Simulation summary

We ran r²SCAN+D3(BJ)+SOC on a neutral Pd vacancy (site 3 of 5) in ZrPd14Bi in P4/mmm (32-atom cell) and found that its N(E) within ~0.4 eV of E_F is 0.946 states/eV per atom.
We ran r2SCAN on Re substituting for Zn in zinc-blende ZnS in F-43m (1 in 16) and found that its total spin magnetic moment of the cell is 1 Bohr magnetons and its maximum site-projected spin moment is 0.599 Bohr magnetons.
We ran PBEsol+DMFT on Be substituting for Si in Fe5B2Si in I4/mcm (1 in 4) and found that its maximum dynamically screened moment of a d shell in the paramagnetic state is 1.184 Bohr magnetons and its maximum equal-time d-shell moment is 2.040 Bohr magnetons.
When ordered InP0.2As0.8 in I4/mmm is calculated with r2SCAN, the mean atomic volume is 23 Å^3/atom.
When Ga2Al3As3Sb2 in I-4m2 is calculated with PET-MAD-S 1.6 (machine-learned potential), the mean atomic volume is 25 Å^3/atom.
We ran HSE06 on a substitutional Mn impurity at the Mg site (MnMg) (10-fold site) in Mg4AuSn in R-3m (1 in every 16 substituted) (remark: doubtful) and found that its total spin magnetic moment of the cell is 4.136 Bohr magnetons.
When the (110) ScZrInGa surface in P4mm (8.7-Å-thick slab) is calculated with r2SCAN, the γ_surf is 1.2 J/m^2.
We ran PET-MAD-S 1.6 (machine-learned potential) on a substitutional In impurity at the Au site (InAu) in Nb3AuN in R-3m (1 in every 7 substituted) and found that its substitution energy E_sub is -0.1 eV.
We ran r²SCAN+D3(BJ) on a 2D sheet of Hf2TaS4Se2 in C2/m (3-layer) and found that its workfunction is 5.2 eV.
When MgHgZn2S4 in Cm is calculated with OFR2, the E_f is -0.9 eV per atom.
We ran HSE06 on a substitutional Lu impurity at the Y site (LuY) in Mg3Y3CuZnAl in P-6 (1 in every 9 substituted) (remark: doubtful: it includes the strain energy of another functional's geometry) and found that its substitution energy E_sub is 0.2 eV.
When the (100) surface of La4Cu2O in I4/mmm (12.3 Å film) is calculated with vdW-DF2, the workfunction is 3.0 eV.